First-principles data

compound  space group  system  theory  remark  result  measured
rhombohedral Zr2InN  R-3m, #166  -  DFT-HSE06  doubtful: it includes the strain energy of another functional's geometry  formation energy -1.18 eV per atom  -
karelianite (V2O3)  -  -1.2% biaxial strain in the (10-10) plane  DFT-r2SCAN  -  density of states within about 0.2 eV of the Fermi level 0.434 states/eV per atom; spin polarisation near the Fermi level 100 %; largest spin moment on one atom 1.646 μB; energy relative to the unstrained cell 0.118 meV/atom; mean in-plane stress, positive in tension -1.514 GPa  unstrained V2O3 (R-3c): ordered moment = 1.2 μB (for V)
tetragonal KNa2VO8  I-42m, #121  -  DFT-r2SCAN  -  density 2.885 g/cm³; mean distance to the nearest neighbour 1.749 Å; lattice constant a 6.320 Å; lattice constant c 7.609 Å; mean distance from K to its 4 nearest neighbours 2.573 Å; mean distance from Na to its 4 nearest neighbours 2.459 Å  -
tetragonal Mg2Y2CuAu3  I4mm, #107  -  PET-MAD-S 1.6 (machine-learned potential)  -  shear modulus (Hill average) 28.87 GPa; Young's modulus (Hill average) 76.77 GPa; elastic constant C11 123.8 GPa; elastic constant C12 33.89 GPa; elastic constant C13 60.57 GPa; elastic constant C33 122.2 GPa  -